Task: estimate the r2SCAN meta-GGA result for the (011) facet of GaNi9B8 (Cmcm, No. 63) (ISPIN = 1).
Answer: surface energy γ 2.1 J/m^2

Q: What does r2SCAN meta-GGA give for the (110) surface of NbV (Pm-3m)?
A: The surface energy γ is 2.2 J/m^2.

Q: What does r2SCAN+rVV10 give for the (112) facet of stannite SnHgCu2Te4?
A: The surface energy γ is 0.5 J/m^2.

Q: What does r2SCAN meta-GGA give for the (110) surface of Cu4SiP8 (I41/a)?
A: The surface energy γ is 0.9 J/m^2.

Task: estimate the r2SCAN+D4 result for the (010) facet of Si2Se (Cmcm, No. 63).
Answer: surface energy γ 0.1 J/m^2

Task: estimate the r2SCAN meta-GGA result for the (112) facet of Fe2ScBC (Cmcm, No. 63).
Answer: surface energy γ 2.1 J/m^2

Task: estimate the r2SCAN+rVV10 result for the (023) facet of Ti4CN2 (Cmcm, No. 63).
Answer: surface energy γ 2.4 J/m^2

Q: What does r2SCAN+rVV10 give for the (001) facet of ThLaSb2Te2 (P4/nmm, No. 129)?
A: The surface energy γ is 0.5 J/m^2.

Q: What does DFT (PBEsol) give for the (112) surface of Sc3AlC4 (Immm)?
A: The surface energy γ is 1.6 J/m^2.